When LuLaTe6 [Amm2] is calculated with PBE+D3, the DOS within ~0.2 eV of EF is 0.240 states/eV per atom.
We ran MS2 on L12 TaCo3(111) [Pm-3m] (6.2 Å thick layer) and found that its DOS within ~0.2 eV of EF is 0.903 states/eV per atom.